First-principles data

HSE06+D3 run on InGaSe2 [P3m1, no. 156] finished: elastic stiffness coefficient c33 = 20.81 GPa, elastic stiffness coefficient c44 = 4.68 GPa, polycrystalline Poisson's ratio ν (Hill average) = 0.229
PBEsol run on In3P2As [I-4m2, no. 119] finished: elastic stiffness coefficient c33 = 88.32 GPa, elastic stiffness coefficient c44 = 39.86 GPa, polycrystalline Poisson's ratio ν (Hill average) = 0.293, Vickers hardness H_V from an empirical formula = 4.545 GPa, longitudinal sound speed in the polycrystalline material = 4.502 km s⁻¹, polycrystalline shear wave velocity = 2.437 km s⁻¹
SG4 run on YScS [P4/nmm, no. 129] finished: elastic stiffness coefficient c33 = 163.9 GPa, elastic stiffness coefficient c44 = 65.12 GPa, polycrystalline Poisson's ratio ν (Hill average) = 0.222, longitudinal sound speed in the polycrystalline material = 5.874 km s⁻¹, polycrystalline shear wave velocity = 3.511 km s⁻¹, Debye characteristic temperature from elastic data = 431.6 K
PBEsol run on Ta4HfW5 [P4/mmm, no. 123] finished: elastic stiffness coefficient c33 = 346.6 GPa, elastic stiffness coefficient c44 = 70.67 GPa, polycrystalline Poisson's ratio ν (Hill average) = 0.363, longitudinal sound speed in the polycrystalline material = 4.347 km s⁻¹, polycrystalline shear wave velocity = 2.014 km s⁻¹, Debye characteristic temperature from elastic data = 263.9 K
HSE06 run on Ir2Ni2GeSi [P4mm, no. 99] finished: elastic stiffness coefficient c33 = 386.3 GPa, elastic stiffness coefficient c44 = 65.42 GPa, polycrystalline Poisson's ratio ν (Hill average) = 0.388, longitudinal sound speed in the polycrystalline material = 4.996 km s⁻¹, polycrystalline shear wave velocity = 2.140 km s⁻¹, Debye characteristic temperature from elastic data = 309.8 K
optB88-vdW run on ReSTe [P6_3mc, no. 186] finished: elastic stiffness coefficient c33 = 57.53 GPa, elastic stiffness coefficient c44 = 13.19 GPa, polycrystalline Poisson's ratio ν (Hill average) = 0.298
r2SCAN run on Ta3TiC2Pb2 [P3m1, no. 156], lattice parameters set to Ta3TiC2Ge2 values finished: elastic stiffness coefficient c33 = 480.4 GPa, elastic stiffness coefficient c44 = 202.4 GPa, polycrystalline Poisson's ratio ν (Hill average) = 0.317, longitudinal sound speed in the polycrystalline material = 5.562 km s⁻¹, polycrystalline shear wave velocity = 2.881 km s⁻¹, Debye characteristic temperature from elastic data = 399.0 K
r2SCAN run on Co2AlPb2 [P-3m1, no. 164] finished: elastic stiffness coefficient c33 = 45.41 GPa, elastic stiffness coefficient c44 = 1.25 GPa, polycrystalline Poisson's ratio ν (Hill average) = 0.379